{"compound": "TaSi₂", "system": "(001)-cut slab, ~8 Å thick, outermost Si replaced by Ge", "method": "GGA-PBEsol", "mean distance to the nearest neighbour [Å]": 2.650, "height between the outermost atoms [Å]": 6.670, "distance from a replaced site to the nearest atom of the rest of the film [Å]": 2.652}